formula & space group & case & theory & remark & result \\
\hline
SiO$_{2}$/Si(110) interface & - & O atom (bonded to 2 Si at 1.61 to 1.62 Å with an angle of 126°; 2.0 Å from the defect's centre; 5.3 Å into the amorphous SiO2 from the interface) at a Si dangling bond (backed by three O) with added F (charge 0; 4.6 Å into the amorphous SiO2 from the interface) in a stack & HSE06 ΔSCF & atoms' shifts narrowly missed their lab check; one small model of the interface & O 1s chemical shift relative to the same atom in the absence of the defect 0.31 eV \\
(0001)-oriented β-Si$_{3}$N$_{4}$ with surface concentrations of 6.0 × 10¹⁴ NH$_{2}$/cm² and 6.0 × 10¹⁴ NH/cm² & - & N atom (in C2CoNO3; bonded to O and Co) of the adsorbed product of the step Co(CO)3(NO) → Co(CO)2(NO)* + CO, coverage 0.67 × 10¹⁴ cm⁻² & HSE06 ΔSCF on r2SCAN+rVV10 geometries & not checked against measurements; the product may have lower forms; less sure, as electrons probably drifted into a level that the hole pulls down & N 1s BE shift (ref. N bound to O and Co in Co(CO)$_{3}$(NO) gas) -3.25 eV \\
Ga$_{3}$AlP$_{4}$ & P-43m & ruthenium dopant on an aluminum site (RuAl), ordered alloy & HSE06 & - & maximum stable charge state, q$_{max}$ 1 e; q$_{min}$ (lowest stable charge state) -2 e \\
zinc blende BeO with Zn on 33.3% of the cation sites & - & stress-free, one quasi-random Be32Zn16O48 cell & r2SCAN+rVV10 & not checked against measurements & unit-cell dimension a 4.041 Å \\
HfZrO$_{4}$ & Pc & silver dopant on a hafnium site (AgHf), polar orthorhombic phase, Hf and Zr in alternate (001) planes, charge -2, spin 1/2, about C1 symmetry, nucleus: Zr with 7 O at 2.05 to 2.24 Å, 3.44 Å from the atom with the most spin & PBEsol on HSE06 geometries & hardly checked against measurements for such a metal; the isotropic part is numerically unsure by about 3 MHz; the isotropic part lacks core polarization & ⁹¹Zr Fermi contact term A$_{iso}$ 3.28 MHz \\
H–Ge(111) (one Ge–H bond per surface Ge) & - & band of the bend of GeH bonded to three Ge (10 modes per cell) at the reacting site before the step Ge-H* + SiMe3(NMe2) → Ge-SiMe3* + HNMe2, cell area 1.2 nm² & rev-vdW-DF2 & not checked against measurements & I$_{IR}$ per cell (E ⊥ surface) 0.0 km/mol \\
α-Al$_{2}$O$_{3}$ & - & complex formed by a lanthanum dopant on an aluminum site and an yttrium dopant on an aluminum site (LaAl–YAl), charge +2, spin 1, about C1 symmetry, nucleus: Y with 9 O at 2.03 to 2.83 Å, part of the defect, 6.12 Å from the atom with the most spin & r2SCAN on HSE06 geometries & - & net spin within the atom's Voronoi cell -0.005 electrons \\
complex of one oxygen vacancy and 2 fluorine atoms near the interface of orthorhombic-phase HfO$_{2}$(100) on amorphous SiO$_{2}$ & - & 0.3 Å deep in the o-phase HfO$_{2}$, relative to interface 1 & HISS & one site in one model; not checked against measurements & reaction energy of passivation, atoms exchanged with F$_{2}$ molecules (negative if exothermic), E$_{F}$ at gap center of orthorhombic HfO$_{2}$ -7.46 eV; passivation reaction energy (negative if exothermic) from 2 HF, releasing H2 (Fermi level at mid-gap of orthorhombic HfO2) -1.38 eV \\
a-InGaO (In:Ga = 3:1) & - & In atom (bonded to 6 O; to 5 O without the defect; 2.76 Å from the defect) at interstitial H (charge -1; as a hydroxyl; nearest metals In at 2.5 Å, In at 2.5 Å, In at 2.8 Å, In at 3.0 Å and In at 3.3 Å) & r2SCAN & not checked against measurements; a learned potential made the glass; it may ionize in a larger cell; metals trap two of the electrons, and in HSE06 such forms are almost never as stable as charge +1; includes a lasting rearrangement of the glass; without the cell's charged background, about 0.2 eV higher per unit of positive charge; with the core hole its sign may differ & initial-state In 1s core-level shift (CLS) from the mean In binding energy in the defect-free film -0.04 eV; change in the atom's initial-state In 1s binding energy on introducing the defect -0.16 eV \\
Ti$_{2}$AlN & P6$_{3}$/mmc & bound O–vacancy pair, with the vacancy on the Ti site,, O coordinated by 3 Al and 1 Ti & r2SCAN+rVV10 on rescaled r2SCAN geometries & not checked against measurements & vacancy trapping energy of interstitial oxygen neglecting zero-point energy (positive when trapping is favorable) 0.17 eV; trapping energy of interstitial oxygen at the vacancy (positive if trapping is favourable, including r2SCAN zero-point energy) 0.16 eV \\
monoclinic ZrO2 & P21/c & La on Zr's site next to Ti on Zr's site, charge 0, spin 1/2, about C1 symmetry, nucleus: Ti with 6 O at 1.85 to 2.14 Å, part of the defect, 2.89 Å from the atom with the most spin & HSE06 & a lower, rearranged state exists & net spin within the atom's Voronoi cell -0.015 electrons; site-projected net spin of s character (PAW sphere) -0.001 electrons; spin-up minus spin-down p occupation in the atom's PAW sphere -0.001 electrons; N$_{d}$↑ − N$_{d}$↓ in the atom's PAW sphere -0.014 electrons \\
aqueous oxidation of the Ge-Ge bond of GeH3-GeH3 (a cluster model of germanium) by peracetic acid & - & concerted oxidation with 3 additional explicit waters, etchant concentration 1 mol L⁻¹ & ωB97M-V/SMD//B3LYP-D4 & this method missed its lab check; probably too high, as this functional overestimates saddles with a long O-O bond & G$_{TS}$ − G$_{reactants}$ (separated reactants) for making 2 Ge-O bonds, breaking Ge-Ge and O-O and transferring H, at 25 °C 153.6 kJ mol⁻¹ \\
reaction Zr(CH3O)(MeCp)2(CH3)* + H* → Zr(CH3O)(MeCp)2* + CH4* on Al-terminated D023-ZrAl3(110) & - & - & harmonic transition-state theory on rev-vdW-DF2 & this method missed its lab check on barriers & log₁₀(k$_{1}$/s⁻¹), forward step, per site with θ = 1 for each adsorbed reactant, T = 200 °C 4.4; log₁₀(k$_{1}$/s⁻¹), forward step, per site with θ = 1 for each adsorbed reactant, T = 300 °C 5.7; log₁₀(k$_{1}$/s⁻¹), forward step, per site with θ = 1 for each adsorbed reactant, T = 400 °C 6.6; log10 of the site-normalized backward rate constant in s⁻¹ at unit coverages, 300 °C -4.5 \\
amorphous AlOF & - & ligand transfer F* + Hhfac → hfac* + HF, which hands hfac to a top Al atom (originally bonded to 4 F and 2 O), 1.39 nm² cell & r2SCAN+rVV10 & one site of one small amorphous model; the starting site has a lower form & length of the newly formed O-Al bond in the product 1.78 Å \\
α-cristobalite SiO2(101) with 4.9 single silanols per nm² & - & reaction O-GaEt2* + OH → O-GaEt(CH2CH2)* + H2O (hydrogen abstraction by a radical; following O-H* + GaEt3 → O-GaEt2* + C2H6; the grafted Ga is bonded to one O and one OH of the surface), 1.63 nm² cell & rev-vdW-DF2//r2SCAN+rVV10 & not checked against measurements; no saddle was found & overall E$_{a}$ (max. rise from any state to a later state, incl. desorption) 0.56 eV \\
C adatom over second-layer C, dangling bond backed by three Si, near the SiO$_{2}$ interface on polar 4H-SiC & - & 0.5 Å into the amorphous SiO2 from interface 1, the Si face, (0001), of 4H-SiC against SiO2, total charge 0, reaction: C• + HF → C-F + H & r2SCAN & one path at one site in one model; the released atom ends up bonded, not free; an end point may not be fully relaxed; the path dips below its start; not checked against measurements & formation energy of the initial state from the neutral dangling bond and gas-phase HF -0.33 eV \\
the reaction Rh(EtCp)(CO)2* → Rh(cyclo[C(CHCH3)CHCHCHCH])(CO)2* + H* on Rh(111) precovered with 10.2 O per nm² & - & 1.57 nm² cell & harmonic transition-state theory on optB88-vdW//rev-vdW-DF2 & the same calculation in rev-vdW-DF2 missed its lab check on clean surfaces' barriers; the barrier may be far too high, as the path may not begin at the reactant's lowest pose; may be too fast, as any rise to the separated fragments isn't counted & log10 of the forward rate constant in s⁻¹ at 200 °C -0.9; log10 of the forward rate constant in s⁻¹ at 300 °C 1.6; log10 of the forward rate constant in s⁻¹ at 400 °C 3.4; log₁₀ of the reaction probability per gas-surface collision at 300 °C, without blocking by the layer 0.0 \\
amorphous mixed oxide of indium, gallium and zinc in the atomic proportions 2:3:1 & - & O atom (neighbours Ga at 1.85 Å (which has 4 O), In at 2.09 Å (5 O), In at 2.14 Å (4 O); 2.57 Å from the defect) at an O vacancy (charge +2; the missing O was bonded to 3 In; nearest metals In at 2.2 Å, In at 2.4 Å, In at 2.7 Å, Ga at 2.8 Å and Zn at 3.3 Å) & LAK ΔSCF on r2SCAN geometries & not checked against measurements; a learned potential made the glass; without the cell's charged background, about 0.2 eV higher per unit of positive charge & O 1s XPS binding energy shift vs. the mean over O atoms in the defect-free film 0.38 eV \\
a-InZnO (In:Zn = 2:1) & - & In atom (bonded to 6 O; 2.86 Å from the defect) at interstitial H (charge +1; as a hydroxyl; nearest metals Zn at 2.4 Å, In at 2.6 Å, In at 2.8 Å, In at 2.9 Å and In at 3.0 Å) & r2SCAN & such values missed their lab check, which had only other elements; a learned potential made the glass; the structure isn't a minimum in HSE06 & QCC C_Q for In-115 -182 MHz; electric field gradient asymmetry parameter 0.53 \\
amorphous In-Zn oxide (In:Zn = 1:2) & - & Zn atom (bonded to 5 O; to 4 O without the defect; 2.47 Å from the defect) at interstitial H (charge -1; as a hydroxyl; nearest metals Zn at 2.5 Å, Zn at 2.5 Å, In at 2.7 Å, In at 2.9 Å and Zn at 3.0 Å) & LAK on r2SCAN geometries & such values missed their lab check; a learned potential made the glass; it may ionize in a larger cell; metals trap two of the electrons, and in HSE06 such forms are almost never as stable as charge +1; includes a lasting rearrangement of the glass; the sign means little, as η is near 1 & zinc-67 quadrupolar coupling C_Q 9.6 MHz \\
hydrogen interstitial near the heterointerface of an amorphous Al$_{2}$O$_{3}$ film on amorphous SiO$_{2}$ & - & depth of 4.7 Å in amorphous SiO$_{2}$ from interface 1, 1 O neighbor(s) in charge state +1, 1 Si neighbor(s) in charge state -1 & HSE06 & one site in one model; a metastable level; includes a wider rearrangement of the stack; the H stays a proton, with its electrons on the stack's own atoms; not converged with the cell's size; this method missed its lab check; includes rebonding & vertical charge transition level above the VBM of amorphous Al$_{2}$O$_{3}$ (charge 0 → +1) 1.01 eV; E$_{rel}$ (q: 0 → +1, after the vertical transition) 3.67 eV; total mass-weighted displacement, +1/0 17.7 amu^½ Å \\
V_O complex with 2 N replacing 2 neighboring O, near the a-SiO$_{2}$/a-InGaZnO$_{4}$ interface & - & d$_{int}$ = 6.4 Å (in a-InGaZnO$_{4}$, from interface #1) & HSE06 & one site in one model & integrated spin density in charge state +3 1 Bohr magnetons; largest atomic Hirshfeld spin population, on N, charge state +3 0.64 Bohr magnetons \\
bare tetragonal SrTiO3(001), SrO-ended & - & ordered monolayer of the amine C10H6F17N (R-NH2 → RNH2*, R = 1H,1H,2H,2H-perfluorodecyl), grafting density 3.3 molecules/nm², 1 per simulation cell & rev-vdW-DF2 & this kind of calculation missed its lab check & monolayer height, measured from the uncoated surface's highest atom to the molecules' highest atom with H omitted 13.1 Å \\
O vacancy near the interface of amorphous Al$_{2}$O$_{3}$ on monolayer MoS$_{2}$ & - & 3-coordinated site (all Al) in amorphous Al$_{2}$O$_{3}$, 4.4 Å away from interface 1 & TASK & one site in one model; includes a wider rearrangement of the stack; not converged with the cell's size; a lower structure may be missing; the same calculation in HSE06 missed its lab check & effective electron correlation energy, U_eff, of the defect in charge state +1 -0.10 eV \\